Computed values

compound & system & theory & distance from the C atom to its nearest neighbour, F (charge +1) [Å] & displacement of the C atom from the lattice site (charge +1) [Å] & distance from the C atom to its nearest neighbour, Ca (charge -1) [Å] & displacement of the C atom from the lattice site (charge -1) [Å] & distance from the C atom to its nearest neighbour, Ca (charge -2) [Å] & displacement of the C atom from the lattice site (charge -2) [Å] \\
\hline
fluorite CaF₂ & C_{F} center & DD-RSH-CAM & 1.42 & 0.35 & 2.37 & 0.00 & 2.27 & 0.00 \\